First-principles data

clean TiN(100) surface, reaction Ru(EtCp)2 → C14H17Ru* + H* (by C-H scission, on the surface's metal atoms; Ru(EtCp)2 = bis(ethylcyclopentadienyl)ruthenium) at a full inhibitor layer of 1,3-dimethylimidazol-2-ylidene (bound by IMe → C5H7N2* + ½ H2; 3.4 per nm²), less one molecule per cell,, in-plane cell area 1.78 nm², pressure of the gas 10 Pa; transition-state theory on r²SCAN+rVV10 (remark: not checked against measurements; a higher saddle may lie on the way; an unconfirmed saddle; other bonds change too; with estimated vibrations); log10 of the reverse rate constant in s⁻¹ (250 °C) 5.5